DFT results

We ran PBEsol ΔSCF on r²SCAN+rVV10 geometries on a C atom (bonded to 3 H and N; one of 8 alike) of intact adsorbed Hf(NMe2)4 on hydroxylated monoclinic HfO2(-111) surface (2.3 terminal OH/nm², 2.3 bridging OH/nm²) (adsorbate coverage of 0.76 per nm²) (remark: not checked against measurements; at best metastable, as a reacted form is lower) and found that its C 1s XPS peak shift in binding energy, with C bonded to 3 H and one N in vapor-phase Hf(NMe2)4 set to zero is -0.63 eV.
When an inhibitor layer of pivalic acid (bound by tBuCOOH + OH* → C5H9O2* + H2O) on a-Al2O3 with a surface OH coverage of 7.2 per nm² (simulation cell cross-section 1.11 nm²) is calculated with HSE06-D3(BJ)//r²SCAN+rVV10 (remark: r2SCAN+rVV10 missed its lab check on layers' densities and losses; one patch of a glass that a learned potential made; the slab has a lower form), the ΔE per molecule added, θ = 0 → 0.9 nm⁻² is -1.01 eV, the ΔE per molecule added, θ = 0.9 → 1.8 nm⁻² is -0.75 eV, the ΔE per molecule added, θ = 1.8 → 2.7 nm⁻² is -0.48 eV, the ΔE per molecule added, θ = 2.7 → 3.6 nm⁻² is -0.12 eV and the ΔE per molecule added, θ = 3.6 → 4.5 nm⁻² is 2.23 eV.
When K in place of Ba at the 180° domain wall on (100) in tetragonal BaTiO3 (with a and b clamped to SrTiO3, charge -1, defect at (0, 0, 0) of the non-polar parent's cell, one defect per 65 Å² of wall, wall moving held flat) is calculated with r²SCAN+rVV10 (remark: not checked against measurements), the domain-wall motion barrier without the defect, for the same wall area is 0.296 eV.
When a pair made of interstitial C and interstitial C in diamond (carbon) (charge +1, spin 1/2, about C2h symmetry, nucleus: C with 4 C at 1.48 to 1.55 Å, 2.43 Å from the atom with the most spin, mean of 4 alike) is calculated with HSE06 hybrid DFT, the principal ¹³C hyperfine coupling constant of smallest magnitude is 5.13 MHz, the ¹³C hyperfine principal value A2 (intermediate in magnitude) is 5.34 MHz, the principal ¹³C hyperfine coupling constant of largest magnitude is 9.87 MHz and the core polarisation term of the ¹³C isotropic HFCC is -1.06 MHz.
We ran optB88-vdW//r²SCAN+rVV10 on MoCl5 adsorbed on bare Rh(111) (0.99 nm² cell) (remark: not checked against measurements; its electronic state is in doubt; r2SCAN+rVV10's magnetism here may be an artefact) and found that its molecular adsorption energy, E(surface + molecule) − E(surface) − E(molecule) is -4.23 eV.
We ran HSE06 on r²SCAN geometries on an O atom (bonded to 4 In; 2.90 Å from the defect) at interstitial H (charge +1; as a hydroxyl; nearest metals In at 2.5 Å, Ga at 2.6 Å, In at 2.7 Å, In at 2.7 Å and In at 2.8 Å) in amorphous multicomponent oxide with In, Ga and Zn cations in a mole ratio of 3:1:1 (remark: such values missed their lab check; a learned potential made the glass) and found that its nuclear quadrupole coupling constant C_Q of ¹⁷O is -3.25 MHz.
When Ti replacing Sc in scandium trialuminide in Pm-3m is calculated with r2SCAN meta-GGA (remark: not checked against measurements), the Ti impurity formation energy, referenced to bulk Ti and bulk Sc is 0.35 eV.
We ran HSE06 hybrid DFT on the H interstitial near the SiO2/4H-SiC(1-100) interface (amorphous SiO2 layer, 2.3 Å away from interface 1, bonded to 1 oxygen atom(s) when the charge is +1 and 1 when it is -1) (remark: one site in one model; shallow levels aren't counted; probably a metastable form; the H stays a proton, with its electrons on the stack's own atoms; its depth differs with its charge) and found that its equilibrium charge state for EF = E_VBM of 4H-SiC is 1 e and its stable charge state for EF at the 4H-SiC conduction band minimum is -1 e.